| Crystal | Space group | Case | Functional | Remark | O 1s binding energy shift with respect to the corresponding site in the pristine bulk [eV] | O 1s binding energy minus its site-averaged value in the defect-free lattice [eV] | O 1s initial-state CLS vs. the equivalent site in defect-free bulk [eV] | Screening contribution to the O 1s binding-energy shift with respect to the corresponding site in the pristine crystal [eV] |
|---|---|---|---|---|---|---|---|---|
| InGaZnO4 | No. 10 | platinum substituting for gallium (PtGa), Ga and Zn ordered in rows, charge -1, atom: O with 2 Zn at 1.89 Å and 1 Ga at 1.90 Å, 2.7 Å from the defect | r²SCAN ΔSCF | such values missed their lab check | -1.45 | -1.37 | -1.34 | -0.11 |